Ca on Al's site next to Ca on Al's site in alpha-Al2O3 (space group R-3c) (charge -1, spin 1/2, about C1 symmetry, nucleus: Al with 6 O at 1.84 to 1.99 Å, 1.85 Å from the atom with the most spin) was studied in HSE06 hybrid DFT (remark: the isotropic part lacks core polarization), where its a_iso(²⁷Al) equals -12.1 MHz and its ²⁷Al anisotropic hyperfine constant b (A∥ = a + 2b) equals 1.00 MHz.